{"compound": "Ba3Mg4La", "space_group": "P4/mmm", "system": "Ca substituting for La, 1 in 4", "method": "r2SCAN", "substitution energy E_sub [eV]": 0.08}
{"compound": "rhombohedral H₆SeSBr₂", "space_group": "No. 160", "method": "PBEsol+D3", "remark": "doubtful: it relaxed to a cell whose proportions differ from the given one's by over 8%", "C33 [GPa]": 23.06, "C44 [GPa]": 12.81, "highest Γ-point phonon frequency of the simulation cell [cm^-1]": 2039, "mixing enthalpy with respect to R3m H₃SBr and R3m H₃SeBr [meV/atom]": 1.739, "Poisson's ratio (Voigt–Reuss–Hill average)": 0.312}
{"compound": "trigonal Cr₃N (chromium nitride)", "space_group": "No. 149", "system": "V_Cr×, cell size N_atoms = 24", "method": "rev-vdW-DF2", "electronic density of states near the Fermi level (within about 0.4 eV) [states/eV per atom]": 1.011}
{"compound": "hexagonal ordered Li₃As₀.₅Sb₀.₅", "space_group": "No. 187", "system": "(112̄0)-oriented surface, d_slab = 9.0 Å", "method": "BLYP", "remark": "doubtful: it includes the strain energy of another functional's geometry", "specific surface energy [J m⁻²]": 0.47}
{"compound": "tetragonal Mg-Ta-Rh compound MgTaRh₂", "space_group": "No. 123", "system": "(110)-oriented surface, d_slab = 10.7 Å", "method": "PBEsol+SOC", "electron work function [eV]": 4.50}
{"compound": "monoclinic Y₅ScN₆ (yttrium scandium nitride)", "space_group": "No. 12", "system": "La_Y (site 3 of 3), 1 of 15 replaced", "method": "rVV10", "remark": "doubtful: it includes the strain energy of another functional's geometry", "substitution energy E_sub [eV]": 1.46}
{"compound": "ScSeS", "space_group": "C2/m", "system": "(110) surface, 14.5 Å film", "method": "r2SCAN", "specific surface energy [J m⁻²]": 0.81}
{"compound": "monoclinic In₃BiSe (indium bismuth selenide)", "space_group": "No. 11", "method": "PET-MAD-S 1.6 (machine-learned potential)", "remark": "without LO-TO splitting", "maximum zone-center phonon frequency (no LO-TO splitting) [cm^-1]": 181}
{"compound": "Mg3Zn5S3O2SeTe2", "space_group": "Pmm2", "method": "r2SCAN", "mean atomic volume [Å³ per atom]": 20.5}
{"compound": "tetragonal RbBC₄N₄", "space_group": "No. 88", "system": "In_B, 1 of 4 replaced", "method": "PET-OMat-S (machine-learned potential)", "substitution energy E_sub [eV]": 2.08}
{"compound": "La2HfO5", "space_group": "Cmcm", "system": "neutral Hf vacancy, 48-atom cell, from the pure elements", "method": "r2SCAN+D3(BJ)", "energy of formation [eV]": 17.94}
{"compound": "Ba4SiGe", "space_group": "R-3m", "method": "r2SCAN", "mean atomic volume [Å³ per atom]": 42.8}
{"compound": "tetragonal NiNbGe₂ (nickel niobium germanide)", "space_group": "No. 129", "system": "(100)-oriented surface, d_slab = 11.0 Å", "method": "HSE06", "theoretical E_gap [eV]": 0.00}
{"compound": "monoclinic SnBa₂SiS₆", "space_group": "No. 5", "method": "WC", "remark": "doubtful: it includes the strain energy of another functional's geometry", "mixing enthalpy with respect to C2/m BaSiS₃ and C2/m BaSnS₃ [meV/atom]": 19.04}
{"compound": "orthorhombic InSbTe₃", "space_group": "No. 62", "system": "atomically thin sheet, 1L nanosheet", "method": "r2SCAN+rVV10+SOC", "theoretical E_gap [eV]": 0.80}
{"compound": "RhNiCu2", "space_group": "C2/m", "system": "(010) surface, 5.1 Å film", "method": "BLYP", "remark": "doubtful: it includes the strain energy of another functional's geometry", "specific surface energy [J m⁻²]": 1.62}
{"compound": "tetragonal BaAl₂Ge₂ (barium aluminum germanide)", "space_group": "No. 139", "method": "AM05", "electronic density of states near the Fermi level (within about 0.4 eV) [states/eV per atom]": 0.240}
{"compound": "monoclinic Ge₂Si", "space_group": "No. 10", "system": "(100)-oriented surface, slab thickness 10.3 Å, H-passivated", "method": "HSE06", "ionization potential (IP) [eV]": 4.99}
{"compound": "monoclinic ordered In₀.₅Ga₀.₅N", "space_group": "No. 8", "system": "C_N (site 8 of 8), 1 of 16 replaced", "method": "MACE-MPA-0 (machine-learned potential)", "substitution energy E_sub [eV]": 2.31}
{"compound": "Ru2In3Pb", "space_group": "Fmmm", "method": "HSE06", "electronic density of states near the Fermi level (within about 0.4 eV) [states/eV per atom]": 0.403, "highest Γ-point phonon frequency of the simulation cell [cm^-1]": 237.1}
{"compound": "tetragonal La-Rh-In-Sn compound La₂Rh₄InSn₃", "space_group": "No. 115", "system": "In_Sn× (5-fold site), cell size N_atoms = 30", "method": "r2SCAN", "average outward breathing displacement of the defect's nearest neighbours [angstrom]": 0.039, "largest atomic shift in the host crystal [angstrom]": 0.048}
{"compound": "Cd4Hg3Se3Te4", "space_group": "Cm", "system": "neutral Cd vacancy (site 3 of 4), 42-atom cell, from the pure elements", "method": "MACE-MPA-0 (machine-learned potential)", "energy of formation [eV]": 2.11}
{"compound": "lithium niobate-type TiMgO₃", "system": "Mn_Ti, x_Mn = 25%", "method": "r2SCAN", "total spin magnetic moment of the cell [μB]": 3, "largest atomic spin magnetic moment [μB]": 2.574}
{"compound": "Hf2PdGe2", "space_group": "P4/mbm", "system": "(100) surface, 13.1 Å film", "method": "HSE12", "electron work function [eV]": 3.52}